First-principles data

r2SCAN+rVV10 gives Cs2SnI6 (Fm-3m) a vibrational free energy at 50 K of 9 meV atom⁻¹, a vibrational free energy at 100 K of -3 meV atom⁻¹, a vibrational free energy at 200 K of -44 meV atom⁻¹, a vibrational free energy at 298 K of -98 meV atom⁻¹, a vibrational free energy at 600 K of -306 meV atom⁻¹ and a vibrational free energy at 1000 K of -642 meV atom⁻¹.
HSE06 + spin-orbit coupling predicts that tetragonal LaZnPO (P4/nmm) has a conductivity-to-relaxation-time ratio (undoped, a direction, 900 K) of 0.0017 ×10¹⁸ per Ω m s and a conductivity-to-relaxation-time ratio (undoped, c direction, 900 K) of 0.00027 ×10¹⁸ per Ω m s.
r2SCAN+rVV10 predicts that Ba3SiO (Pnma) has a mean linear expansion coefficient α at 100 K of 8.4 10⁻⁶/K, a mean linear expansion coefficient α at 200 K of 11.3 10⁻⁶/K, a mean linear expansion coefficient α at 300 K of 12.0 10⁻⁶/K, a mean linear expansion coefficient α at 400 K of 12.3 10⁻⁶/K, a mean linear expansion coefficient α at 500 K of 12.5 10⁻⁶/K and a mean linear expansion coefficient α at 700 K of 12.6 10⁻⁶/K.
DFT-r2SCAN predicts that rhombohedral Pd$_{3}$S$_{2}$ (R32) has a phonon cut-off frequency ν$_{max}$ of 312 cm^-1, an arithmetic mean of the phonon frequencies of 177 cm^-1, a Debye temperature from the mean lattice vibrational frequency of 340 K, a widest gap in the phonon density of states of 20 cm^-1, a zero-point vibrational energy (ZPVE) of 33.0 meV atom⁻¹ and a c$_{v}$ at 298 K of 0.303 kJ/(kg K).
DFT-HSE06 predicts that monoclinic PbNi$_{3}$(P$_{2}$O$_{7}$)$_{2}$ (P2$_{1}$/c) has a clamped-ion dielectric permittivity ε(∞) of 3.19, a RI of 1.79, an optical birefringence of 0.030, a below-gap reflectance of 0.080 and an α$_{e}$ of 25.3 Å³ per formula unit.
DFT-r2SCAN predicts that trigonal V$_{2}$C (P$\bar{3}$m1) (at a temperature of 300 K) has a phonon frequency below which 50% of the heat is carried of 198 cm^-1 and a phonon frequency below which 90% of the heat is carried of 264 cm^-1.
r2SCAN+U predicts that triclinic Zn$_{2}$V$_{3}$O$_{8}$ (P1) (at a temperature of 300 K) has a κ$_{L}$,a of 8.5 W m-1 K-1, a lattice thermal conductivity along the b axis of 7.6 W m-1 K-1 and a c-axis lattice thermal conductivity of 9.0 W m-1 K-1.
DFT-r2SCAN gives monoclinic AgO an average electronic dielectric constant of 19.57.